Relaxed structures from a DFT study of interstitial H near the interface of SiO2 on 4H-SiC(1-100)

They can include metastable forms and reference structures, such as a clean host or a free molecule. Learned potentials proposed many of the starting structures, and made any amorphous part.

A periodic cell (C160H9O138Si224, charge +1), relaxed in HSE06:
531
Lattice="12.3112 10.0772 0 -12.3112 10.0772 0 -0.1149 0.7693 25.09" pbc="T T T"
Si -4.682 5.156 0.192
Si 4.533 5.279 0.181
C -4.542 7.085 0.231
C 7.771 7.074 0.207
C -7.697 7.191 0.165
C 1.499 7.183 0.249
C 4.615 7.193 0.162
H -9.271 10.031 0.19
H 3.046 10.03 0.185
Si -4.682 15.247 0.192
Si 4.527 15.352 0.186
C 1.498 17.262 0.249
Si 1.489 5.292 0.328
Si 1.484 15.371 0.327
Si -1.551 5.139 0.378
C -1.558 7.033 0.395
Si -1.557 15.224 0.364
C -1.564 17.115 0.376
Si 3.033 2.786 1.129
C -3.158 4.547 1.135
Si -9.255 7.762 1.146
Si -6.168 7.771 1.092
Si 3.069 7.763 1.14
Si 6.173 7.771 1.063
Si 3.033 12.863 1.129
C -3.155 14.616 1.136
C -6.229 14.651 1.058
C 6.084 14.662 1.058
Si -0.008 2.645 1.173
Si -3.121 2.693 1.241
C -0.002 4.534 1.188
C 3.042 4.678 1.194
Si -3.07 7.759 1.237
Si -0.01 7.761 1.2
Si 9.22 7.757 1.209
C -9.261 9.629 1.212
C -6.139 9.648 1.193
C -3.108 9.648 1.216
C -0.067 9.638 1.212
C 3.052 9.631 1.208
C 6.175 9.656 1.172
C 9.199 9.655 1.193
Si -0.009 12.73 1.172
Si -6.2 12.771 1.155
Si -3.129 12.776 1.244
Si 6.104 12.765 1.15
C -0.005 14.614 1.186
C 3.04 14.756 1.195
Si -0.027 17.838 1.194
C -0.07 19.717 1.207
C 1.538 2.087 2.039
Si -7.723 10.282 2.048
Si 4.602 10.281 2.032
C -7.75 12.177 2.004
C 1.535 12.165 2.037
C 4.557 12.182 2.01
C -1.562 2.083 2.081
Si -10.808 10.271 2.055
Si -4.64 10.27 2.124
Si -1.569 10.266 2.123
Si 1.513 10.273 2.057
Si 7.672 10.266 2.101
Si 10.729 10.263 2.107
C -4.672 12.161 2.087
C -1.566 12.157 2.074
C 7.639 12.165 2.077
Si -6.197 5.213 2.889
Si -3.128 5.207 2.931
Si 6.116 5.218 2.882
C -6.157 7.114 2.868
C 3.06 7.138 2.925
C 6.155 7.116 2.859
Si -3.126 15.29 2.924
C 3.059 17.215 2.928
Si -0.021 5.199 2.962
Si 3.052 5.252 2.957
C -3.103 7.105 2.964
C -0.02 7.101 2.952
Si -0.023 15.279 2.958
Si 3.049 15.328 2.959
C -3.098 17.184 2.956
C -0.02 17.179 2.95
Si -1.565 2.702 3.843
Si 1.519 2.707 3.823
C -4.664 4.593 3.808
C -1.58 4.591 3.821
C 1.518 4.596 3.848
C 4.591 4.6 3.809
Si -4.645 7.736 3.832
Si 1.522 7.747 3.834
Si 7.669 7.735 3.818
Si -7.709 7.753 3.799
Si 4.61 7.753 3.789
C -10.807 9.635 3.83
C -7.712 9.641 3.818
C 1.506 9.635 3.83
C 4.601 9.642 3.81
Si -7.735 12.789 3.804
Si -4.655 12.786 3.845
Si -1.566 12.783 3.841
Si 1.518 12.785 3.822
Si 4.575 12.786 3.804
Si 7.656 12.78 3.838
C -4.663 14.672 3.806
C -1.58 14.668 3.82
C 1.516 14.674 3.847
C 4.59 14.677 3.81
Si -1.559 17.809 3.844
Si 1.515 17.825 3.834
Si -1.554 7.732 3.851
C -4.638 9.622 3.864
C -1.569 9.62 3.867
C 7.673 9.624 3.853
C 10.741 9.621 3.86
Si -0.028 0.184 4.729
C -0.025 2.082 4.712
Si -9.262 10.262 4.709
Si -6.185 10.266 4.722
Si -3.101 10.261 4.748
Si -0.022 10.263 4.733
Si 3.054 10.261 4.705
Si 6.129 10.263 4.714
Si 9.208 10.258 4.74
C -9.261 12.158 4.7
C -6.196 12.158 4.695
C -3.106 12.156 4.721
C -0.026 12.159 4.71
C 3.048 12.158 4.701
C 6.116 12.157 4.693
C 9.204 12.156 4.72
Si -4.65 5.224 5.594
Si -1.572 5.224 5.603
Si 1.509 5.226 5.622
Si 4.591 5.228 5.587
C -7.711 7.123 5.577
C -4.642 7.116 5.597
C -1.563 7.114 5.615
C 1.514 7.12 5.612
C 4.601 7.124 5.574
C 7.67 7.118 5.592
Si -4.65 15.305 5.591
Si -1.573 15.303 5.6
Si 1.508 15.304 5.622
Si 4.59 15.303 5.59
C -1.563 17.193 5.612
C 1.514 17.198 5.612
Si -0.033 2.707 6.486
C -3.105 4.594 6.483
C -0.041 4.596 6.498
C 3.055 4.596 6.495
Si -6.177 7.745 6.48
Si -3.101 7.743 6.498
Si -0.027 7.742 6.508
Si 3.062 7.742 6.485
Si 6.135 7.745 6.475
C -9.263 9.631 6.482
C -6.178 9.632 6.486
C -3.095 9.631 6.509
C -0.028 9.63 6.501
C 3.049 9.631 6.48
C 6.133 9.632 6.481
C 9.215 9.632 6.505
Si -9.267 12.783 6.473
Si -6.186 12.783 6.464
Si -3.1 12.784 6.496
Si -0.034 12.785 6.485
Si 3.044 12.782 6.473
Si 6.125 12.78 6.461
Si 9.211 12.782 6.494
C -6.189 14.669 6.465
C -3.105 14.672 6.482
C -0.042 14.673 6.497
C 3.054 14.673 6.495
C 6.121 14.668 6.465
Si -3.102 17.821 6.493
Si -0.03 17.819 6.506
Si 3.059 17.819 6.487
C -0.029 19.707 6.499
C -7.722 12.155 7.325
C 4.589 12.155 7.324
C -1.559 2.088 7.394
C 1.498 2.08 7.354
Si -10.804 10.262 7.377
Si -7.722 10.261 7.358
Si -4.638 10.265 7.375
Si -1.557 10.267 7.4
Si 1.509 10.262 7.377
Si 4.591 10.26 7.355
Si 7.673 10.264 7.372
Si 10.752 10.266 7.397
C -4.646 12.157 7.351
C -1.559 12.165 7.395
C 1.497 12.157 7.354
C 7.665 12.157 7.35
C -6.167 7.116 8.244
C 6.145 7.117 8.241
Si -6.189 15.303 8.233
Si 6.122 15.301 8.235
Si -3.102 5.228 8.264
Si -0.05 5.226 8.283
Si 3.054 5.223 8.282
C -3.1 7.121 8.268
C -0.038 7.118 8.288
C 3.062 7.117 8.269
Si -3.102 15.306 8.262
Si -0.05 15.303 8.282
Si 3.054 15.3 8.283
C -3.1 17.199 8.266
C -0.038 17.196 8.287
C 3.062 17.194 8.269
Si 1.487 2.697 9.124
C -4.655 4.595 9.092
C 1.489 4.588 9.145
Si -7.69 7.732 9.142
Si 4.623 7.732 9.14
Si 7.676 7.749 9.148
C -7.715 9.615 9.119
C -4.629 9.634 9.142
C 4.597 9.616 9.118
C 7.682 9.634 9.14
Si -7.718 12.783 9.077
Si -4.647 12.786 9.119
Si 1.487 12.775 9.124
Si 4.593 12.782 9.076
Si 7.664 12.785 9.118
C -4.655 14.673 9.091
C 1.489 14.665 9.145
Si -1.559 2.713 9.183
C -1.584 4.605 9.208
C 4.609 4.594 9.163
Si -4.636 7.749 9.151
Si -1.58 7.748 9.184
Si 1.514 7.743 9.152
C -10.81 9.63 9.153
C -1.553 9.638 9.175
C 1.502 9.629 9.153
C 10.758 9.638 9.173
Si -1.558 12.791 9.184
C -1.584 14.683 9.208
C 4.608 14.671 9.163
Si -1.581 17.826 9.183
Si 1.513 17.82 9.152
C -9.259 12.123 9.904
C 3.052 12.123 9.904
C 6.11 12.147 9.949
Si -9.251 10.227 10.005
Si 3.061 10.227 10.005
Si -6.182 10.265 9.989
Si -3.093 10.275 10.043
Si 6.13 10.264 9.987
Si 9.218 10.275 10.042
C -6.201 12.147 9.95
C -3.115 12.158 10.014
C 9.196 12.158 10.013
C -0.014 2.098 10.102
Si -0.022 10.271 10.084
C -0.014 12.175 10.102
Si -0.023 20.348 10.083
Si -4.663 5.235 10.838
Si -4.663 15.312 10.838
Si 1.48 5.235 10.913
C -7.646 7.113 10.925
C -4.631 7.134 10.931
C 1.517 7.126 10.927
C 4.666 7.114 10.924
C 7.681 7.135 10.929
Si 1.48 15.312 10.912
C 1.517 17.203 10.927
Si 4.648 5.22 10.974
Si -1.596 5.257 11.015
C -1.602 7.151 10.989
Si -1.596 15.335 11.015
Si 4.648 15.297 10.974
C -1.602 17.228 10.988
Si -9.277 12.776 11.601
Si 3.035 12.776 11.6
C 3.033 4.587 11.732
Si -6.244 12.754 11.702
Si 6.068 12.753 11.701
C 3.033 14.664 11.732
C -3.193 4.565 11.776
Si 3.11 7.696 11.767
Si -6.136 7.806 11.824
Si -0.031 7.762 11.804
Si 6.176 7.806 11.823
C -9.236 9.568 11.785
C 3.075 9.568 11.786
C -6.173 9.68 11.752
C -3.089 9.698 11.831
C 6.139 9.68 11.751
C 9.222 9.698 11.83
Si -3.102 12.764 11.785
Si 9.209 12.763 11.784
C -6.104 14.627 11.844
C -3.193 14.643 11.776
C 6.207 14.626 11.843
Si -0.032 17.84 11.803
Si 3.11 17.773 11.767
Si -0.013 2.752 11.917
C -0.047 4.648 11.921
Si -3.138 7.821 11.867
C -0.018 9.626 11.88
Si -0.013 12.83 11.918
C -0.047 14.726 11.92
Si -3.138 17.899 11.866
C -0.019 19.703 11.879
C 1.614 2.051 12.644
Si -7.72 10.281 12.64
Si 4.593 10.281 12.64
C 1.615 12.129 12.644
C -7.797 12.17 12.578
C -4.708 12.201 12.625
C 4.514 12.17 12.577
C 7.603 12.2 12.624
C -1.576 2.089 12.704
Si -10.74 10.223 12.681
Si 1.571 10.223 12.682
Si -4.663 10.335 12.66
Si 7.648 10.334 12.66
C -1.576 12.166 12.705
Si -1.549 10.295 12.786
Si 10.762 10.294 12.785
O -3.619 4.944 13.128
O -3.618 15.021 13.128
O 3.28 6.923 13.218
O 3.28 17 13.219
O -0.079 7.1 13.303
O -0.077 17.179 13.302
Si 2.985 5.334 13.436
O 6.384 7.507 13.45
Si 2.984 15.411 13.436
O -5.927 7.507 13.451
O -3.342 7.57 13.497
Si -5.158 14.524 13.506
Si 7.153 14.523 13.504
O -3.342 17.647 13.496
Si 0.078 5.507 13.608
Si 0.079 15.585 13.607
H -1.644 2.479 13.728
H -1.644 12.557 13.729
O 2.121 2.527 13.923
O 2.122 12.604 13.923
O -4.998 12.913 13.862
O 7.314 12.913 13.861
H -7.679 9.83 14.045
H 4.633 9.831 14.045
Si -8.551 12.857 14.11
Si 3.761 12.857 14.11
O 1.56 5.248 14.179
O -10.577 9.716 14.211
O -4.703 9.73 14.175
O 1.732 9.718 14.213
O 7.608 9.729 14.174
O 1.56 15.325 14.179
O 3.996 4.404 14.31
Si -4.656 8.104 14.321
Si 7.655 8.103 14.322
O 3.997 14.481 14.309
O -1.491 9.839 14.361
O 10.824 9.84 14.361
O -5.683 5.12 14.838
O -0.922 5.093 14.806
O -5.681 15.198 14.841
O -0.922 15.174 14.803
O -8.12 12.166 15.478
O 4.194 12.166 15.476
O 2.792 7.745 15.742
Si 1.765 9.006 15.659
O 2.792 17.823 15.747
Si 1.765 19.085 15.658
O -4.656 7.832 15.916
O 7.654 7.83 15.915
Si -1.123 9.424 15.887
Si -1.125 19.501 15.888
O 0.238 8.539 15.956
O 0.239 18.619 15.957
Si -0.967 4.685 16.369
O -1.28 13.18 16.446
Si -0.965 14.766 16.366
Si -6.202 15.242 16.364
Si 6.107 15.24 16.361
O -1.287 3.102 16.454
O -7.232 6.414 16.453
O 5.078 6.413 16.455
O -2.353 8.69 16.605
O -2.354 18.76 16.597
O -10.017 10.105 16.739
O 2.291 10.101 16.744
Si -8.318 7.531 16.826
Si 3.99 7.53 16.826
O -0.798 10.703 16.8
O 11.506 10.702 16.803
Si -8.107 12.92 16.91
Si 4.204 12.918 16.908
O -6.822 13.868 16.948
O 5.49 13.867 16.949
O 2.96 3.853 17.109
O 0.457 4.928 17.138
O -2.173 5.452 17.104
O -7.678 9.027 17.085
O 4.63 9.026 17.084
O 2.962 13.933 17.102
O 0.459 15.008 17.135
O -2.173 15.526 17.101
O -4.878 5.27 17.228
Si -3.805 8.357 17.226
Si 8.507 8.357 17.226
O -4.878 15.344 17.233
Si -0.615 2.041 17.471
Si -0.608 12.122 17.463
O 0.933 2.425 17.718
Si -8.71 10.156 17.703
Si 3.601 10.153 17.707
O 0.938 12.507 17.719
Si 1.534 3.925 17.84
Si 1.539 14.007 17.837
O -8.113 11.649 17.918
O 4.193 11.648 17.918
Si -3.516 5.536 17.995
O -4.536 9.638 17.964
O 7.78 9.639 17.959
Si -3.514 15.614 17.998
O 3.26 7.114 18.217
O 3.273 17.19 18.223
O -3.643 7.145 18.326
O -3.641 17.221 18.324
O -1.279 2.158 18.933
O -1.277 12.234 18.924
O -3.443 14.452 19.147
O -3.454 4.38 19.151
O -9.111 9.611 19.178
O 3.203 9.606 19.182
O 1.801 4.334 19.379
O 1.811 14.418 19.374
Si -8.985 8.037 19.55
Si 3.347 8.03 19.549
Si -4.3 10.218 19.488
Si 8.008 10.207 19.493
O -2.73 9.802 19.63
O 9.578 9.804 19.638
O -4.431 11.871 19.784
O 7.873 11.869 19.771
O 4.819 7.778 20.149
O -7.518 7.794 20.182
O -0.601 8.183 20.349
Si -3.763 13.342 20.309
Si 8.539 13.327 20.298
O -0.622 18.263 20.366
Si -1.045 2.184 20.532
O 2.098 7.64 20.474
O -5.296 9.328 20.48
O 7.004 9.324 20.467
Si -1.033 12.271 20.52
O 2.072 17.722 20.457
Si -1.614 9.405 20.715
Si -1.649 19.473 20.758
Si 1.202 4.351 20.875
Si 1.208 14.437 20.869
O 0.175 3.114 21.026
O -0.776 10.75 21.039
O 0.189 13.19 21.015
O -2.427 2.814 21.088
O 0.404 5.763 21.06
Si 0.633 7.366 21.069
Si -6.213 8.088 21.064
Si 6.107 8.078 21.068
O 11.516 10.746 21.056
O -2.416 12.881 21.088
O 0.401 15.838 21.055
Si 0.609 17.445 21.07
O -5.378 6.701 21.248
O 6.932 6.688 21.252
O -4.532 14.267 21.438
O 7.754 14.258 21.427
O -2.601 8.978 21.939
O 2.431 14.238 21.95
O 2.426 4.153 21.953
O 9.676 8.985 21.962
Si -4.548 5.634 22.148
Si -4.515 15.734 22.167
O -3.09 6.407 22.364
O -3.076 16.511 22.362
O 5.487 8.358 22.528
O 0.616 7.916 22.58
O -6.782 8.378 22.552
O 0.633 17.982 22.582
Si -2.837 7.851 23.008
O -9.369 8.97 23.129
O 2.94 8.976 23.134
Si -2.937 17.974 23.08
Si 2.741 4.513 23.498
Si 2.739 14.592 23.498
Si -7.841 8.927 23.628
Si 4.48 8.936 23.623
O -5.009 5.505 23.708
Si 1.414 8.795 23.658
O -11.537 10.306 23.704
O 0.764 10.303 23.702
O -4.997 15.548 23.719
Si 1.407 18.872 23.658
O 4.091 5.421 23.764
H -4.535 9.299 23.766
O -7.336 10.492 23.763
O 4.972 10.498 23.756
O 4.091 15.504 23.764
O 1.458 5.425 23.92
O 8.004 8.242 23.925
O -4.319 8.307 23.875
O -4.65 10.82 23.918
O -1.816 10.94 23.926
O 7.653 10.983 23.879
O 10.499 10.952 23.913
O 1.459 15.504 23.92
H -1.616 5.52 24.048
H -1.619 15.574 24.044
O -1.688 8.122 24.081
O -1.663 18.194 24.062
Si -0.324 1.039 24.582
O 2.866 3.267 24.573
Si -0.314 11.117 24.591
Si -6.158 11.183 24.609
Si 6.178 11.197 24.57
Si 9.075 11.287 24.619
O 2.859 13.348 24.573
Si -3.214 11.279 24.662
O -0.087 2.656 24.783
O -0.098 12.733 24.782
O -6.288 12.787 24.76
O 5.968 12.807 24.76
O -3.291 12.885 24.828
O 9.084 12.909 24.828
